Computed values

[r²SCAN] orthorhombic Mg2Pd3Zn2 in No. 65: reflectance (450 nm) = 54 %, reflectance (550 nm) = 66 %, reflectance (633 nm) = 72 %, reflectance (650 nm) = 73 %
[r²SCAN] Ca3Mg2In4 in C2/m: reflectance (450 nm) = 60 %, reflectance (550 nm) = 62 %, reflectance (633 nm) = 66 %, reflectance (650 nm) = 66 %